Computed values

compound, system, method, remark, result
bare Mo(110), "reaction Mo(PhEt)2 → C16H19Mo* + H* (by C-H scission; Mo(PhEt)2 = bis(ethylbenzene)molybdenum) at a full inhibitor layer of 3-hexyne (bound by hexyne → C6H9* + ½ H2; 3.3 per nm²), 1.54 nm² cell, gas at 10 Pa", transition-state theory on optB88-vdW//r2SCAN+rVV10, not checked against measurements; a structure isn't fully relaxed; with estimated vibrations, log10 of the reaction probability at 250 °C -15.8
"MoO2Cl2 + Si2Cl6 → MoO2(SiCl3)Cl + SiCl4 (silylation, gas phase)", -, transition-state theory with Eckart tunneling on ωB97M-V//ωB97X-D3(BJ), not checked against measurements, log10 of the per-collision reaction probability at 100 °C in the high-pressure limit -38.3; log10 of the per-collision reaction probability at 200 °C in the high-pressure limit -31.6; log10 of the per-collision reaction probability at 300 °C in the high-pressure limit -27.1; log10 of the per-collision reaction probability at 400 °C in the high-pressure limit -24.0
bare TiN(100), "reaction [C2H5O]* + MoCl5 → Cl* + [C2H5O]MoCl4 at a full inhibitor layer of ethanol (bound by EtOH → C2H5O* + ½ H2; 6.7 per nm²), less one molecule per cell,, 1.78 nm² cell, gas at 10 Pa", transition-state theory on r2SCAN+rVV10, not checked against measurements; no saddle was found; the products lie above the transition state; with estimated vibrations, log10 of the reaction probability at 400 °C 0.0
amorphous HfO2 with 6.7 OH per 100 Å² of surface, "reaction OH* + Hthd → thd* + H2O (Hthd = 2,2,6,6-tetramethyl-3,5-heptanedione (enol)), 2.39 nm² cell, gas at 10 Pa", transition-state theory on HSE06-D3(BJ)//r2SCAN+rVV10, r2SCAN+rVV10 missed its lab check on sticking probabilities; no saddle was found; one patch of a glass that a learned potential made; with estimated vibrations, log10 of the reaction probability at 250 °C 0.0